Computed values

When CoSbS (P213) (temperature: 600, carriers: electrons, doping: 19) is calculated with DFT (r2SCAN), the thermoelectric power factor (PF) anisotropy ratio, best/worst axis, with electron doping optimised for the best axis (AMSET, T = 600 K) is 1.0, the maximum n-type thermoelectric figure of merit at 600 K for an assumed κ$_L$ is 1.78, the electron deformation potential is 2.0 eV and the ε$_∞$ used in AMSET is 20.7.
We ran DFT (r2SCAN) on sulvanite-type Cu3VTe4 (P-43m) (temperature: 600, carriers: electrons, doping: 19) and found that its thermoelectric power factor (PF) anisotropy ratio, best/worst axis, with electron doping optimised for the best axis (AMSET, T = 600 K) is 1.0, its maximum n-type thermoelectric figure of merit at 600 K for an assumed κ$_L$ is 1.39, its electron deformation potential is 1.2 eV and its ε$_∞$ used in AMSET is 10.7.
When CsGaS2-mC16 (C2/c) (temperature: 600, carriers: electrons, doping: 19) is calculated with DFT (r2SCAN), the thermoelectric power factor (PF) anisotropy ratio, best/worst axis, with electron doping optimised for the best axis (AMSET, T = 600 K) is 18.6, the maximum n-type thermoelectric figure of merit at 600 K for an assumed κ$_L$ is 0.22, the electron deformation potential is 0.7 eV, the ε$_∞$ used in AMSET is 3.5, the zero-frequency dielectric constant ε(0) given to AMSET is 7.8 and the effective POP energy is 17 meV.
We ran DFT (r2SCAN) on YNiSb (F$\bar{4}$3m) (temperature: 600, carriers: electrons, doping: 19) and found that its thermoelectric power factor (PF) anisotropy ratio, best/worst axis, with electron doping optimised for the best axis (AMSET, T = 600 K) is 1.0, its maximum n-type thermoelectric figure of merit at 600 K for an assumed κ$_L$ is 2.41, its electron deformation potential is 1.0 eV and its ε$_∞$ used in AMSET is 16.6.